Simulation summary

Within PBEsol, Mn2YPN (Cmcm, orthorhombic) (remark: doubtful: it relaxed to a cell whose proportions differ from the given one's by over 8%; without LO-TO splitting) is found to have a highest-frequency Γ mode without LO–TO splitting of 803 cm⁻¹.

Within HSE06, Ga8Al8ON15 (R3m) is found to have a calculated maximum bandgap in the neighbourhood of the Fermi energy of 3.175 eV and a calculated HOMO-LUMO gap of 0.000 eV.

A sheet of CrPS3Te (C2/m) (1 layer) was studied in HISS, where its E_vac − E_VBM equals 6.94 eV.

Within r²SCAN+rVV10, a neutral vanadium vacancy in manganese(II) pyrovanadate (P-1, triclinic) (simulation box of 66 atoms) is found to have a net spin magnetisation per cell of 55 Bohr magnetons and a maximum local spin moment of 4.187 Bohr magnetons.

A substitutional Br impurity at the O site in Ge2N2O (Cmc21, orthorhombic) (dopant: Br, 12.5%) was studied in r2SCAN, where its a-axis length equals 9.585 Å, its b-axis length equals 5.815 Å, its unit-cell parameter c equals 5.161 Å, its avg. dopant–NN distance (2 neighbors) equals 2.463 Å and its volume change per atom equals 4.203 %.

Within PBEsol, a neutral P vacancy (site 2 of 2) in Pd2P (palladium phosphide) (P31m, trigonal) (simulation box of 27 atoms) is found to have a near-Fermi-level density of states (DOS, window half-width ≈ 0.4 eV) of 0.352 states/eV per atom.

Within r2SCAN, In substituting for Al in BeGaAlSe4 (I-4) (1 in 8) is found to have an a-axis length of 5.450 Å, a unit-cell parameter c of 10.71 Å, an avg. dopant–NN distance (4 neighbors) of 2.580 Å and a volume change per atom of 0.958 %.

Within r2SCAN, Zr2Ni2Si3 (zirconium nickel silicide) (P21/m, monoclinic) is found to have an a-axis length of 3.863 Å, a b-axis length of 6.412 Å and a unit-cell parameter c of 8.505 Å.

A substitutional Ni impurity at the Al site (site 1 of 2) in intermetallic AgAl4 (I4/m, tetragonal) (1 of 32 replaced) was studied in optB88-vdW, where its near-Fermi-level density of states (DOS, window half-width ≈ 0.4 eV) equals 0.338 states/eV per atom.

Within r2SCAN, the (010) surface of RhPtGe2 (Pmn21) (11.1 Å film) is found to have a near-Fermi-level density of states (DOS, window half-width ≈ 0.2 eV) of 0.525 states/eV per atom.

the intermetallic Y8Al(101) surface (I4/mmm, tetragonal) (slab thickness = 8.7 Å) was studied in LDA, where its near-Fermi-level density of states (DOS, window half-width ≈ 0.2 eV) equals 1.713 states/eV per atom.

Zr2Pt2SnSi (R3m) was studied in PBEsol, where its isotropic shear modulus μ (Hill approximation) equals 67.63 GPa, its Hill Young's modulus EH equals 177.3 GPa, its elastic stiffness coefficient c11 equals 251.1 GPa, its elastic stiffness coefficient c12 equals 112.4 GPa, its elastic stiffness coefficient c13 equals 104.6 GPa and its elastic stiffness coefficient c33 equals 262.0 GPa.

A neutral As-on-Ga antisite (site 1 of 3) in In3Ga3As2Sb4 (P3m1) (36-atom cell) was studied in LDA (remark: doubtful), where its net spin magnetisation per cell equals 0.300 Bohr magnetons and its maximum local spin moment equals 0.051 Bohr magnetons.

A (110) film of CdSnSb2 (about 14 Å thick, with As for the outermost Sb) was studied in PBEsol, where its CBM depth below vacuum equals 4.42 eV.

the Sc3GeS2(11-20) surface (P-3m1, trigonal) (slab thickness = 5.6 Å) was studied in HSE06, where its work function Φ equals 3.73 eV.

the AlIn4P2Sb3(100) surface (C2, monoclinic) (slab thickness = 14.6 Å) was studied in PBEsol, where its γ_surf equals 0.68 J/m^2.

Ba3As (barium arsenide) (R-3m, rhombohedral) was studied in HSE12s, where its near-Fermi-level density of states (DOS, window half-width ≈ 0.2 eV) equals 0.898 states/eV per atom and its mean Fermi speed equals 2.385 10⁵ m/s.

intermetallic Ta4Pt5Zn (P4/mmm, tetragonal) was studied in PBEsol, where its average volume per atom equals 15.5 A^3/atom.

Cd7S3SeTe3 (Cm, monoclinic) was studied in B3LYP, where its calculated maximum bandgap in the neighbourhood of the Fermi energy equals 0.984 eV and its calculated HOMO-LUMO gap equals 0.984 eV.

Within r2SCAN, Sn substituting for Hf in Ba3ScHf2O9 (P-3m1) (1 in 4) is found to have an a-axis length of 5.900 Å, a unit-cell parameter c of 7.234 Å, an avg. dopant–NN distance (6 neighbors) of 2.067 Å and a volume change per atom of -0.561 %.

Within r²SCAN+SOC, the intermetallic NbCuSn(010) surface (Pnma, orthorhombic) (slab thickness = 7.8 Å) (remark: doubtful: it includes the strain energy of another functional's geometry) is found to have a γ_surf of 1.71 J/m^2.

the intermetallic NbV5(10-10) surface (P-3m1, trigonal) (slab thickness = 11.1 Å) was studied in PBEsol, where its near-Fermi-level density of states (DOS, window half-width ≈ 0.2 eV) equals 1.583 states/eV per atom.

Within r2SCAN, a (100)-oriented surface of SrPtAl2Si (strontium platinum aluminum silicide) (I4mm, tetragonal) (slab thickness = 10.5 Å) is found to have a γ_surf of 1.18 J/m^2.

A substitutional Bi impurity at the Sb site in RbKNaSb (rubidium potassium sodium antimonide) (F-43m, cubic) (1 of 8 replaced) was studied in HSE06, where its calculated maximum bandgap in the neighbourhood of the Fermi energy equals 1.250 eV and its calculated HOMO-LUMO gap equals 1.250 eV.